Calculated properties

Compound; Space group; Functional; Remark; Result
WCoB; P21/m; DFT-r2SCAN; -; "minimum Co–B interatomic distance 2.07 angstrom; minimum W–B interatomic distance 2.34 angstrom"
K2PdWS4; Fddd; r²SCAN+rVV10; -; formation energy -1.0 eV atom⁻¹
SrLaCu2Si2; P-3m1; DFT-r2SCAN; -; "ħω_p 3.46 eV; v_F,rms 5.99 ×10⁵ m/s; resistivity–mean free path product (ρλ) 26.1 ×10⁻¹⁶ Ω m²; min. plasma freq. 0.49 eV; ħω_p (max) 4.22 eV; best-axis ρλ 17.5 ×10⁻¹⁶ Ω m²"
Na2CaUSe4; P2/m; r²SCAN+rVV10 shifted to the HSE06 gap; -; "calculated optical absorption onset relative to E_g 0.45 eV; direct absorption edge (α = 10 μm⁻¹) 3.27 eV; absorption coefficient at 589 nm from direct transitions 0.00 per μm; ideal solar conversion efficiency of a 0.5 micron thick PV cell without phonon-assisted absorption 7.3 %"
La2Rh5Zn12; R-3m; DFT-r2SCAN; -; "ħω_p 2.72 eV; v_F,rms 3.22 ×10⁵ m/s; resistivity–mean free path product (ρλ) 22.9 ×10⁻¹⁶ Ω m²; min. plasma freq. 2.69 eV; ħω_p (max) 2.80 eV; best-axis ρλ 20.7 ×10⁻¹⁶ Ω m²"
ScHfTa2C4; P2/m; DFT-r2SCAN; metallic, and in good metals electrons carry most of the heat; "bulk modulus divided by modulus of rigidity 1.27; longitudinal wave velocity 7.02 km/s; shear wave velocity 4.35 km/s; average speed of sound 4.80 km/s; T_D 630 K; minimum lattice thermal conductivity 1.7 W/m·K"
FeP4O12; Pnma; r²SCAN+U; -; "⟨q_Bader⟩(Fe) 2.13 e; ⟨q_Bader⟩(P) 3.89 e; ⟨q_Bader⟩(O) -1.47 e"
Fr2Hf(BO3)2; R-3m; DFT-r2SCAN; -; atomic volume 18 Å3/atom